CH3CH2CH* → CH3CH2C* + H* on the Sc/Si-terminated ScSi(010) surface (lattice constants c < a < b) by RPBE//rev-vdW-DF2 (remark: not checked against measurements; the program warned about an electronic state) → reaction energy (each species adsorbed separately) -0.20 eV
clean Cu(111) surface, reaction HfCpCl3 → HfCl3* + C5H5* (HfCpCl3 = trichloro(cyclopentadienyl)hafnium) at a full inhibitor layer of acetylacetone (enol) (bound by Hacac → C5H7O2* + ½ H2; 2.7 per nm²), lateral cell area: 1.48 nm² by rev-vdW-DF2//r2SCAN+rVV10 (remark: not checked against measurements; includes a rearrangement of the surface; the inhibitors move aside, over an unknown barrier) → reaction energy (from the separated reactants to the adsorbed products) -1.10 eV
elementary step CH3NH* → CH3N* + H* on the Ni-terminated (100) surface of δ-Ni2Si (axes b < a < c) by RPBE//rev-vdW-DF2 (remark: not checked against measurements) → reaction energy (each species adsorbed separately) 0.51 eV
the reaction MoCl4* + AlH2* → AlH2Cl* + MoCl3* on Mo(110) by RPBE//rev-vdW-DF2 (remark: this method puts whole depositions too far uphill) → reaction energy (each species adsorbed separately) -0.06 eV
amorphous TiO2 film surface with an areal OH density of 4.1/nm², reaction Ru(tmm)(CO)3 → Ru(tmm)(CO)2* + CO (Ru(tmm)(CO)3 = tricarbonyl(trimethylenemethane)ruthenium) at a full inhibitor layer of ethanol (bound by EtOH + OH* → C2H5O* + H2O; 4.1 per nm²), less one molecule per cell,, lateral cell area: 1.46 nm² by HSE06-D3(BJ)//r2SCAN+rVV10 (remark: not checked against measurements; one patch of a glass that a learned potential made) → reaction energy (from the separated reactants to the adsorbed products) 0.67 eV, reaction energy (from the separated reactants to the separated products) 0.94 eV
dissociation of Al(N(CH3)2)3Br* into Al(N(CH3)2)3* and Br* on Al-terminated γ-TiAl(110) by RPBE//rev-vdW-DF2 (remark: this method puts whole depositions too far uphill) → reaction energy (each species adsorbed separately) -0.18 eV
amorphous SiOCN with 11% H (modelled as Si40O40N18C10H14), reaction Si-C + H2 → Si-H + H-C of one molecule with one Si-C bond, lowest found in a search over such bonds by r2SCAN+rVV10 (remark: this method missed its lab check on reaction energies; the glass is a bond-switching model) → reaction energy (from the free gas and the empty glass, negative if favourable) -2.11 eV
the reaction Ti(N(CH3)2)2(C2H5)Cl* → Ti(N(CH3)2)2Cl* + C2H5* on Al-terminated Al3Ti(110) by rev-vdW-DF2 (remark: this method puts whole depositions too far uphill) → reaction energy (each species adsorbed separately) -0.20 eV
alpha-cristobalite SiO2 (101) surface, single silanol coverage 4.9 /nm², reaction O-SiH(NMe2)2* + O → O-SiH(NMe2)(NMeCH2)* + OH (hydrogen abstraction by a radical; following O-H* + SiH(NMe2)3 → O-SiH(NMe2)2* + HNMe2; the grafted Si is bonded to one O of the surface), 1.63 nm² slab cell by HSE06-D3(BJ)//r2SCAN+rVV10 (remark: not checked against measurements) → reaction energy (from the separated reactants to the separated products) -0.51 eV, reaction energy (from the separated reactants to the separated products, at the best site found) -0.54 eV
bare WC(0001), ending in W, reaction MoOCl4 → MoCl4* + O*, lateral cell area: 0.88 nm² by r2SCAN+rVV10 (remark: not checked against measurements) → reaction energy (from the separated reactants to the adsorbed products) -7.50 eV
Si(111) capped by a monolayer of H, one on each topmost Si, etch step (*Si)GeI3 + I2(g) → *SiI + GeI4(g) (I2 breaking the last Ge-Si back bond), lateral cell area of 1.15 nm² by HSE06-D3(BJ)//r2SCAN+rVV10 (remark: not checked against measurements) → reaction energy (from the separated reactants to the separated products) -0.89 eV
the reaction CH3N(CH)CH2* → CH3N(CH)CH* + H* on Ir(111) by r2SCAN+rVV10//rev-vdW-DF2 (remark: not checked against measurements) → reaction energy (each species adsorbed separately) -0.19 eV
amorphous MoO3 with an OH density of 4.1 nm⁻², as a model of native Mo oxide, reaction OH* + BuSH → SBu* + H2O (BuSH = butanethiol), lateral cell area: 1.46 nm² by HSE06-D3(BJ)//r2SCAN+rVV10 (remark: not checked against measurements; one patch of a glass that a learned potential made) → reaction energy (from the separated reactants to the adsorbed products) -0.17 eV, reaction energy (from the separated reactants to the separated products) 1.02 eV, reaction energy (from the separated reactants to the separated products, with the surface annealed) 0.79 eV, desorption energy of the gaseous product 1.19 eV
reaction AlH(hfac)* → Al(hfac)* + H* on Ru(0001), hfac: hexafluoroacetylacetonate by optB88-vdW//rev-vdW-DF2 (remark: this method puts whole depositions too far uphill) → reaction energy (each species adsorbed separately) -0.23 eV
elementary step HCN* + * → CN* + H* on NiSi2(111) with Si termination by rev-vdW-DF2 (remark: not checked against measurements) → reaction energy (each species adsorbed separately) -0.07 eV
Cu2O(100) with 5.6 bridging OH per nm² (a model of copper's native oxide), reaction Hf(NO3)4 → Hf(NO3)3* + NO3*, 1.43 nm² cell by optB88-vdW//r2SCAN+rVV10 (remark: not checked against measurements) → reaction energy (from the separated reactants to the adsorbed products, with the surface annealed) -1.49 eV